Compound & Symmetry & Method & Remark & Formation energy [eV/atom] \\
\hline
rhombohedral Hg₃Be₄S₃Te₄ & R3m, no. 160 & PET-OMat-S (machine-learned potential) & - & -0.27 \\
trigonal NbSn₃S₂Se₆ & P3m1, no. 156 & PET-OMAD-S (machine-learned potential) & doubtful: it includes the strain energy of another functional's geometry & -0.46 \\
trigonal MgPd₃Cu₂ & P-3m1, no. 164 & DFT-LDA & - & -0.37 \\
tetragonal Hf₅Te₄ & I4/m, no. 87 & HSE & - & -0.75 \\
orthorhombic Pt₃Au₇ & Amm2, no. 38 & MACE-MPA-0 (machine-learned potential) & - & 0.04 \\
Ni2AuCuSn4 & P-31m & HSE & doubtful: it includes the strain energy of another functional's geometry & -0.19 \\
NbMo2Ge2Si4 & Fmm2 & PET-OMAD-S (machine-learned potential) & - & -0.46 \\
Ta3Pt4 & I4/mmm & r²SCAN & - & -0.73 \\
cubic RuNiPtGa & F-43m, no. 216 & SOGGA & - & -0.08 \\
CsLaSeTe & R3m & GGA-PBEsol & - & -1.62 \\
hexagonal BaGe₂ & P6/mmm, no. 191 & OFR2 & - & -0.53 \\
triclinic Bi₅Sb₃O₁₄ & P-1, no. 2 & SevenNet-l3i5+D3(BJ) (machine-learned potential) & - & -1.32 \\